SiC (No. 186), S substituting for C at the 90° C-core basal Shockley partial, 4H polytype, Burgers vector 1/3⟨1-100⟩, line along ⟨11-20⟩, glide plane (0001), core structure: glide set, with the single-period reconstruction, one defect per 12.3 Å of line
functional: HSE06 on r²SCAN geometries
remark: the same calculation in r2SCAN missed its lab check in Si; the clean core has a lower form, which was corrected for
E_b to the dislocation (E_b > 0 attractive), E_F at midgap, q_core = +1, q_bulk = +2: 1.50 eV
segregation energy to the dislocation for charge state +2, sign chosen so that positive means attraction: 0.87 eV
segregation energy to the dislocation for charge state +1, sign chosen so that positive means attraction: 2.52 eV
segregation energy to the dislocation for charge state 0, sign chosen so that positive means attraction: 3.46 eV